DFT results

A neutral nitrogen vacancy in TiFeN2 (space group P4/mmm) (N-rich regime) was studied in DFT (r2SCAN), where its energy of formation equals 1.01 eV. Within r²SCAN+rVV10, a neutral Te vacancy in Ca4SiTe2 (space group I-42d) (Te-rich) is found to have an energy of formation of 4.30 eV. A neutral Pt vacancy in Pt5Al3 (space group Cmmm) (Pt-rich) was studied in DFT (r2SCAN), where its energy of formation equals 0.97 eV. Within DFT (r2SCAN), a neutral platinum vacancy in Cd7Pt3 (space group Imm2) (Pt-rich regime) is found to have an energy of formation of 0.26 eV. A neutral nitrogen vacancy in MoLiN2 (space group R3m) (N-rich regime) was studied in DFT (r2SCAN), where its energy of formation equals -1.44 eV. Within r²SCAN+rVV10, a neutral bismuth vacancy in BiAu2YLa4 (space group P2_12_12_1) (Bi-rich regime) is found to have an energy of formation of 3.19 eV. A neutral oxygen vacancy in delafossite GaCuO2 (space group R-3m) (O-rich regime) was studied in DFT (r2SCAN), where its energy of formation equals 5.00 eV. A neutral O vacancy in TiAs2O7 (space group P21/c) (O-rich) was studied in DFT (r2SCAN), where its energy of formation equals 1.90 eV. Within DFT (r2SCAN), a neutral neodymium vacancy in Os5Nd4BaSi15 (space group I4) (Nd-rich regime) is found to have an energy of formation of 5.25 eV. Within DFT (r2SCAN), a neutral O vacancy in La3InO6 (space group R-3) (O-rich) is found to have an energy of formation of 5.22 eV. A neutral nickel vacancy in Pd3Ni3Mo2W (space group Ama2) (Ni-rich regime) was studied in DFT (r2SCAN), where its energy of formation equals 1.84 eV. A neutral oxygen vacancy in WFe7Sr12O28 (space group P4mm) (O-rich regime) was studied in r²SCAN+U, where its energy of formation equals 0.57 eV. Within DFT (r2SCAN), a neutral scandium vacancy in BePt12Sc4 (space group Im-3m) (Sc-rich regime) is found to have an energy of formation of 5.62 eV. Within r²SCAN+rVV10, a neutral Ge vacancy in Ag2CdGeSe4 (space group I-4) (Ge-rich) is found to have an energy of formation of 3.24 eV. Within DFT (r2SCAN), a neutral sulfur vacancy in NiY2S (space group Cmcm) (S-rich regime) is found to have an energy of formation of 4.92 eV. Within DFT (r2SCAN), a neutral gallium vacancy in Al14Ga8Mg3Sr8Li7N31 (space group P1) (Ga-rich regime) is found to have an energy of formation of 1.62 eV. Within DFT (r2SCAN), a neutral oxygen vacancy in AlGaO3 (space group R32) (O-rich regime) is found to have an energy of formation of 5.47 eV. A neutral Hg vacancy in Y4AgHg3 (space group Im-3m) (Hg-rich) was studied in DFT (r2SCAN), where its energy of formation equals 1.86 eV. A neutral Ni vacancy in K2NiSb2 (space group Cmcm) (Ni-rich) was studied in DFT (r2SCAN), where its energy of formation equals 0.28 eV. A neutral oxygen vacancy in Ru8Tl8O27 (space group C2) (O-rich regime) was studied in r²SCAN+U, where its energy of formation equals 1.94 eV. Within DFT (r2SCAN), a neutral nitrogen vacancy in SnAl2In6ZnN10 (space group P2_1) (N-rich regime) is found to have an energy of formation of 0.89 eV. A neutral N vacancy in ZnZr8N4 (space group I4/m) (N-rich) was studied in DFT (r2SCAN), where its energy of formation equals 4.22 eV. A neutral oxygen vacancy in YIn5B6O18 (space group P-3) (O-rich regime) was studied in DFT (r2SCAN), where its energy of formation equals 5.91 eV. A neutral copper vacancy in Sn5Cu3Ir2Hf4Sc (space group C2) (Cu-rich regime) was studied in DFT (r2SCAN), where its energy of formation equals 1.62 eV. A neutral N vacancy in Hf7Ta2N9 (space group Fm-3m) (N-rich) was studied in DFT (r2SCAN), where its energy of formation equals -0.59 eV. A neutral cobalt vacancy in Ir3CoW2 (space group P2_1/m) (Co-rich regime) was studied in DFT (r2SCAN), where its energy of formation equals 2.24 eV. A neutral Al vacancy in Mn2AlC (space group P63/mmc) (Al-rich) was studied in DFT (r2SCAN), where its energy of formation equals 2.53 eV. A neutral tellurium vacancy in Sr2LiSbTe (space group P6_3/mmc) (Te-rich regime) was studied in r²SCAN+rVV10, where its energy of formation equals 4.61 eV. A neutral nitrogen vacancy in Hf4BN3 (space group Pm-3m) (N-rich regime) was studied in DFT (r2SCAN), where its energy of formation equals 3.89 eV. Within DFT (r2SCAN), a neutral oxygen vacancy in Ru8ThNd7O24 (space group Pmm2) (O-rich regime) is found to have an energy of formation of 4.31 eV. A neutral scandium vacancy in ScCsTe2 (space group I4/mcm) (Sc-rich regime) was studied in DFT (r2SCAN), where its energy of formation equals 5.01 eV. A neutral nickel vacancy in Pd4Ni4W3 (space group C2/m) (Ni-rich regime) was studied in DFT (r2SCAN), where its energy of formation equals 1.94 eV.